We ran r²SCAN+D3(BJ) on Li_{Cl}⁰ in Cs₂LiRhCl₆ in P3̄m1, trigonal (30 atoms per supercell, pure elements as reference) and found that its E_form is 1.75 eV.
We ran r²SCAN+rVV10 on a neutral Mo vacancy in La2GeMoO8 in I-4 (48-atom cell, from the pure elements) and found that its E_form is 17.43 eV.
When V_{K}⁰ in CsKCdSn in Amm2, orthorhombic (32-site supercell) is calculated with EV93, the total spin magnetic moment of the cell is 0.997 μB and the largest local magnetic moment (spin contribution) is 0.096 μB.
When V₆IrRh in Pm3̄, cubic is calculated with DFT-PBEsol, the atomic volume is 13.2 Å3/atom.
We ran DFT-HSE06 on La₂YLuO₄Te₂ in Amm2, orthorhombic and found that its bulk elastic modulus is 79 GPa.
We ran PET-OMat-S (machine-learned potential) on Sn_{Hf}⁰ in Hf₂Fe₃Sn in P6₃/mmc, hexagonal (36 atoms per supercell, pure elements as reference) and found that its E_form is 1.11 eV.
We ran optPBE-vdW on Rb_{Cs} in CsGdS₂ in R3̄m, rhombohedral (1 of 7 replaced) (remark: doubtful: it includes the strain energy of another functional's geometry) and found that its substitutional energy is 0.01 eV.
When Sn_{Te} in moncheite (PtTe₂) (1 of 18 replaced) is calculated with optB88-vdW (remark: doubtful: it includes the strain energy of another functional's geometry), the substitutional energy is -0.05 eV.